First-principles data

We ran HSE06 on O on N's site next to Si on B's site in h-BN (P63/mmc) (at the measured lattice, charge -1, spin 1/2, about C1 symmetry, nucleus: B with 3 N at 1.43 to 1.47 Å, 2.87 Å from the atom with the most spin) (remark: this charge is never the stable one; in a test radical the isotropic part was over 25% off the all-electron value) and found that its boron-11 hyperfine tensor eigenvalue closest to zero is 6.43 MHz, its intermediate-magnitude principal value of A(¹¹B) is 6.86 MHz, its boron-11 HFC principal value (largest in magnitude) is 8.96 MHz and its core polarisation term of the ¹¹B isotropic HFCC is -0.20 MHz.